DFT results

| crystal | space group | system | method | remark | result |
|---|---|---|---|---|---|
| Cs2SeF2Cl4 | I4/mmm | +1.5% uniaxial strain along [110] | GGA-PBEsol | - | lowest optical phonon at the zone centre (negative if imaginary) -29.55 cm⁻¹; mean electronic relative permittivity 3.036; long-wavelength refractive index (mean over directions) 1.742 |
| Zn4TiZr | Pmmm | - | SOGGA | doubtful: it includes the strain energy of another functional's geometry | formation energy -0.24 eV per atom |
| MnCoIrSn | Pmmm | - | GGA-PBEsol | - | density 12.43 g/cm³; mean distance to the nearest neighbour 2.651 Å; lattice constant a 3.513 Å; lattice constant b 3.971 Å; lattice constant c 4.069 Å; mean distance from the Ir site to its 14 nearest neighbours 2.840 Å |
| Hf2ZrS6 | Cm | - | GGA-PBEsol | doubtful | mean electronic relative permittivity 11.05; long-wavelength refractive index (mean over directions) 3.324 |
| corundum Ir2O3 | - | - | MACE-MPA-0 (machine-learned potential) | - | volume 11.5 Å³ per atom |
| ZnSrSi | P63/mmc | - | PET-OMat-S (machine-learned potential) | - | lowest optical phonon at the zone centre (negative if imaginary) 84.09 cm⁻¹ |
| InCdTlI3Br3 | P1 | - | HSE | - | formation energy -0.89 eV per atom |
| PtLa2CaO | P4/mmm | - | r2SCAN+rVV10 | - | formation energy -1.60 eV per atom |
| NaKTeBr4Cl2 | C2 | - | GGA-PBEsol | - | highest zone-centre vibration of the computed cell 245.5 cm⁻¹; energy of mixing from KNaTeBr6 and KNaTeCl6 in the P312 structure -0.237 meV/atom |
| double perovskite TaAlSr2O6 | Fm-3m | - | HSE | without LO-TO splitting | highest zone-center phonon frequency 880 cm⁻¹ |
| Ni2BaP2 | I4/mmm | at 4.5 GPa | CHGNet 0.3.0 (machine-learned potential) | without LO-TO splitting | highest zone-center phonon frequency 282 cm⁻¹ |
| Cu2HgSnS4 | I-42m | +0.75% biaxial strain in the (001) plane | GGA-PBEsol | - | energy relative to the unstrained cell 0.518 meV/atom; mean in-plane stress, positive in tension 0.534 GPa |
| BiMnLaO6 | P312 | - | GGA-PBEsol | not the ground state | formation energy -1.95 eV per atom |
| CsKHgO2 | I4mm | - | SevenNet-l3i5+D3(BJ) (machine-learned potential) | - | bulk modulus 25 GPa |
| Ca2BN2Cl | R-3m | - | PET-OMAD-S (machine-learned potential) | - | formation energy -1.60 eV per atom |
| Pb2SSe | C2/m | - | HSE12s | doubtful | hole mass (harmonic mean over directions) 0.130 m_e |